Calculated properties

reaction Si2Cl6* → 2 SiCl3* on Si-terminated PtSi(011) (axes b < a < c) precovered with 5.7 Cl per nm², slab cell with a surface area of 1.58 nm²
functional: rev-vdW-DF2
remark: the layer rearranges into a higher form than its reference, and a lower one may exist; a lower path, on which other bonds change too, may exist
Si-Si distance in the transition state (breaking bond): 2.97 Å
magnitude of the transition state's imaginary frequency (rigid slab): 62 cm-1
net Bader charge on the adsorbate in the transition state: -0.42 e
zero-point correction to the forward barrier: -0.04 eV